Simulation summary

We ran PBE on the (010) surface of Hf2TiC3 in Cmmm (6.8 Å film) and found that its workfunction is 4.24 eV.

We ran PBEsol on Sc2PdPtSb2 in P-4m2 and found that its compression modulus is 118 GPa.

When Ga4Sb3P in P-43m is calculated with PBE, the compression modulus is 50 GPa.

When Y2ScAl3N6 in No. 47 is calculated with PBE, the formation enthalpy is -1.12 eV atom⁻¹.

We ran r²SCAN on a Zn substitutional on B in BaInBO3F2 in No. 190 (substituted fraction x = 1/6) (remark: doubtful: it includes the strain energy of another functional's geometry) and found that its substitution energy E_sub is 6.69 eV.

We ran SevenNet-l3i5 (machine-learned potential) on Hg4Te3Se in No. 215 and found that its formation enthalpy is -0.17 eV atom⁻¹.

We ran LDA on the (010) surface of NiSi in Pmmn (14.7 Å film) and found that its density of states N(E) averaged over approximately EF ± 0.2 eV is 0.332 states/eV per atom.

When SnGe3 in No. 156 is calculated with r²SCAN, the lattice constant a is 4.169 Å, the c-axis length is 13.71 Å, the ρ_calc is 5.416 g/cm3, the average nearest-neighbor distance is 2.524 Å and the mean interatomic distance between germanium and its 4 nearest neighbouring atoms is 2.545 Å.